Simulation summary

crystal, space group, method, result
Al3NPAs, No. 8, PET-OMAD-S (machine-learned potential), highest Γ-point phonon frequency of the simulation cell 646.3 1/cm
Ca2SrN2, No. 164, DFT-r2SCAN, volumetric mass density 3.523 g/cm^3; avg. NN distance r_NN 2.481 Å; a 3.973 Å; unit cell dimension c 6.749 Å; mean distance between the nitrogen site and the 7 closest atoms 2.630 Å